Simulation summary

formula & symmetry & system & theory & result \\
\hline
WP (tungsten phosphide) & P-6m2 & - & vdW-DF-C09 & D(E) averaged from about 0.2 eV below to about 0.2 eV above EF 0.378 states/eV per atom; ⟨vF⟩ 6.874 10⁵ m/s \\
Ba2BiNbO6 & P4/mmm & at 7.5 GPa & revTPSS & D(E) averaged from about 0.2 eV below to about 0.2 eV above EF 0.139 states/eV per atom \\
B2 ScCu & Pm-3m & - & revPBE & D(E) averaged from about 0.2 eV below to about 0.2 eV above EF 0.723 states/eV per atom \\
VMoN2 & P3m1 & -1.5% biaxial strain in the (0001) plane & r2SCAN & D(E) averaged from about 0.2 eV below to about 0.2 eV above EF 0.361 states/eV per atom \\